First-principles data

1. low-density amorphous InGaZnO4 (4.75 g/cm³), O atom (bonded to 3 Ga; 2.94 Å from the defect) at an O vacancy holding one H (charge +1; as H on metal; the missing O was bonded to 1 Ga and 2 Zn; nearest metals Ga at 1.8 Å, Zn at 2.1 Å, Zn at 2.8 Å, In at 3.1 Å and Ga at 3.7 Å): r²SCAN (remark: such values missed their lab check; a learned potential made the glass) quadrupole coupling C_Q of ¹⁷O 5.35 MHz, field-gradient asymmetry η 0.87